Computed values

Si$_{6}$C$_{5}$Sn (space group P3m1, trigonal), 1.5 GPa by r²SCAN+rVV10 -> change in volume -1.823 %
Ga4BP5 (space group R3m), at 9 GPa by DFT-HSE06 -> change in volume -7.646 %
Co$_{4}$PtRh$_{3}$ (space group R3m, rhombohedral), 10 GPa by DFT-r2SCAN -> change in volume -4.142 %
HfZr$_{3}$STe$_{7}$ (space group P3m1, trigonal), 4.5 GPa by r²SCAN+D3(BJ) -> change in volume -11.11 %
rhombohedral S, 1.5 GPa by HSE06+D3 -> change in volume -14.18 %
Hf3ZrO8 (space group R-3m), at 10 GPa by DFT-r2SCAN -> change in volume -3.355 %
P (space group R$\bar{3}$m, rhombohedral), 6 GPa by HSE06+D3 -> change in volume -34.03 %
Hf6VSb2 (space group P-62m), at 3 GPa by DFT-r2SCAN -> change in volume -2.332 %